DFT results

Compound; System; Functional; Δμ⊥ per cell (outward positive, post-step minus pre-step surface, any gas product gone) [e Å]
(100) silicon with a 2×1 dimer reconstruction and every dimer atom singly Cl-terminated; etch step (*Si)2(*SiCl)Si• + HF(g) → (*Si)2(*SiCl)SiF + H(g) (the dangling bond taking F from HF), computational cell spanning 1.18 nm² in the surface plane; r2SCAN+rVV10; -0.08